WVS4 (P-6m2), point defect Bi_V, 1 out of 4 / PET-OMat-S (machine-learned potential) (remark: doubtful: it includes the strain energy of another functional's geometry) / substitution energy 5.2 eV
cubic Laves phase HfZn<sub>2</sub>, Sc substitutional on Hf (ScHf), 1 of 8 replaced / vdW-DF-cx (remark: doubtful: it includes the strain energy of another functional's geometry) / substitution energy -0.2 eV
fluorite-type CoSi<sub>2</sub> (#225), Ga substitutional on Si (GaSi), 1 of 16 replaced / PET-MAD-S 1.6 (machine-learned potential) / substitution energy 0.7 eV
GaTe, Sb substituting for Te in a sheet, 1 in 18 / PET-OMat-S (machine-learned potential) / substitution energy 1.0 eV